At the DFT (LDA) level, the (001) surface of YB12 in Fm-3m (11.2 Å film) (remark: doubtful: it includes the strain energy of another functional's geometry) shows a surface energy of 3.90 J/m^2.
Experiment gives SiC (phase not stated) a mean surface energy of 2.8 J/m² (ceramic). At the DFT-PBEsol level, a (11-20)-oriented SiC surface in R-3m (d$_{slab}$ = 4.6 Å) shows a surface energy of 2.47 J/m^2.
According to PET-OMAD-S (machine-learned potential), a (110)-oriented TiNbC$_2$ surface in P4/mmm (d$_{slab}$ = 11.0 Å) has a surface energy of 1.69 J/m^2.
Experimentally, Y2O3 (cubic, Ia-3) has a mean surface energy of 1.66 J/m² (surface enthalpy). According to DFT-r2SCAN, the (0001) surface of A-type Y2O3 in P-3m1 (17.7 Å film) (remark: doubtful: it includes the strain energy of another functional's geometry) has a surface energy of 0.91 J/m^2.
In the lab, ZrO2 (tetragonal, P42/nmc) shows a mean surface energy of 0.9 J/m² (powder, nanostructure, surface enthalpy, nanocrystalline, area from XRD crystallite size, oxide melt solution calorimetry). At the DFT-PBE level, the (101) surface of ZrO2 in P42/nmc (8.8 Å film) (remark: doubtful: it includes the strain energy of another functional's geometry) shows a surface energy of 0.92 J/m^2.
At the DFT-PBEsol level, the (001) surface of NiNbO4 in P2/c (9.9 Å film) shows a surface energy of 1.09 J/m^2.
At the MACE-MPA-0 (machine-learned potential) level, the (11-20) surface of CaInAlO4 in R3m (6.8 Å film) shows a surface energy of 0.63 J/m^2.
According to r2SCAN+D3(BJ), a (010)-oriented Sc$_3$AlN$_4$ surface in C2/m (d$_{slab}$ = 7.7 Å) (remark: doubtful: it includes the strain energy of another functional's geometry) has a surface energy of 3.27 J/m^2.